Simulation summary

Compound	Space group	System	Functional	Result
Cd3ZnSe3Te	R3m	neutral Se-on-Te antisite, 32-atom cell	sX-LDA	calculated maximum gap around the Fermi energy 1.209 eV; calculated electronic gap between occupied and empty levels 1.209 eV
TiTe	P4/nmm	sheet, 4 layers	DFT (r2SCAN)	near-Fermi-level density of states (DOS, window half-width ≈ 0.2 eV) 0.684 states/eV per atom
Hf₂MoPd	Fm3̄m	neutral Pd vacancy (V_Pd), 32 atoms per supercell	vdW-DF2	near-Fermi-level density of states (DOS, window half-width ≈ 0.4 eV) 0.621 states/eV per atom
Mg₂Si₂P₃As	C2	Bi at the As position (Bi_As), site fraction 1/8	r²SCANh	calculated maximum gap around the Fermi energy 1.857 eV; calculated electronic gap between occupied and empty levels 1.857 eV
Ga6AlPAs6	R3m	neutral Ga vacancy (site 3 of 6), 42-atom cell	hybrid DFT (HSE06)	calculated maximum gap around the Fermi energy 0.642 eV; calculated electronic gap between occupied and empty levels 0.000 eV
CsLuTe₂	P6₃/mmc	-	DFT (PBEsol)	E_f -1.32 eV atom⁻¹
Sr4Ni4Sn2SiGe5	Cm	-	DFT (PBEsol)	E_f -0.54 eV atom⁻¹
Zr₃RuRh₂	P3̄m1	(101̄0) facet, 11.9 Å thick film	DFT (r2SCAN)	γ_surf 1.78 J/m2
Ga4NP3	R3m	Sb substituting for P (site 2 of 3), 1 in 12	DFT (PBEsol)	calculated electronic gap between occupied and empty levels 0.000 eV
Ag₂CuPS₄	I4̄	(100) facet, 5.5 Å thick film	DFT (r2SCAN)	valence band maximum below the vacuum level 5.63 eV
SrMnF6	R-3m	Cl substituting for F, 1 in 24	AM05	calculated maximum gap around the Fermi energy 1.832 eV; calculated electronic gap between occupied and empty levels 1.832 eV
Rh₂PtNiAl₄	R3̄m	neutral Rh vacancy (V_Rh), 32-atom supercell, referenced to the pure elements	DFT (r2SCAN)	E_f 1.41 eV
Ba2SiSe4	Ama2	B substituting for Si, 1 in 4	SOGGA11	calculated maximum gap around the Fermi energy 2.487 eV; calculated electronic gap between occupied and empty levels 0.000 eV
NaAgF2	R-3m	(100) surface, 13.6 Å film	hybrid DFT (HSE06)	electron affinity (EA) 3.30 eV
Hf₆Zr₂N	Fm3̄m	neutral Zr vacancy (V_Zr), 36 atoms per supercell	DFT (PBEsol)	near-Fermi-level density of states (DOS, window half-width ≈ 0.4 eV) 1.029 states/eV per atom
cubic K₃Bi	-	Sb at the Bi position (Sb_Bi), site fraction 1/8	DFT (PBEsol)	energy of substitution -0.09 eV